## tetragonal Ti₅Se₄ (space group I4/m, tetragonal), titanium-site iridium (IrTi) (12-fold site), substitution level 1/15
OFR2 results
remark: doubtful: it includes the strain energy of another functional's geometry
substitution energy: 0.72 eV

## WMo4S4Se6 (space group Cm), sheet, 1 layer
rVV10 results
me*: 0.52 m0

## tetragonal NbMoO₅ (space group P4/nmm, tetragonal), oxygen-site nitrogen (NO) (next to 1 Nb), substitution level 1/20
DFT-r2SCAN results
a: 6.963 Å
c-axis length: 4.101 Å
average distance from the dopant site to its nearest neighbor: 1.756 Å
volumetric strain based on volume per atom: 1.376 %

## monoclinic AgZnPS₂O₂ (space group C2, monoclinic)
SevenNet-l3i5 (machine-learned potential) results
formation enthalpy: -0.99 eV/atom

## tetragonal ordered Ta₀.₅Nb₀.₅C (space group I4₁/amd, tetragonal)
r2SCAN+SOC results
formation enthalpy: -0.72 eV/atom

## monoclinic La₂AlSi (space group P2₁/m, monoclinic), (100) facet, thickness t = 5.8 Å
DFT-HSE06 results
calculated bandgap: 0.00 eV

## D024 TiPt₃, (0001) facet, thickness t = 6.7 Å
vdW-DF3-opt1 results
remark: doubtful: it includes the strain energy of another functional's geometry
surface energy: 2.18 J m-2

## hexagonal BaAu₂Sn (space group P6₃/mmc, hexagonal), tin-site lead (PbSn), substitution level 1/8
DFT-PBEsol results
substitution energy: 0.52 eV